Calculated properties

| formula | space group | method | calculated band gap [eV] |
|---|---|---|---|
| C8H8OSe2 | P-1, No. 2 | DD-r²SCANH | 3.60 |